Calculated properties

compound  space group  system  method  result
Nb₄Al₃C₆  No. 194  -  r²SCAN  DOS within ~0.4 eV of E_F 0.210 states/eV per atom
ordered InTe₀.₅Se₀.₅  No. 156  -  rev-vdW-DF2  minimum optical phonon frequency ω_min at the Γ point (imaginary modes negative) 20.04 cm⁻¹
NiZnSn2  P-3m1  -  PBE  enthalpy of formation -0.14 eV/atom
La₂CoSnO₆  No. 225  under an applied pressure of 10 GPa  PBE  cell volume per atom 12.0 Å³/atom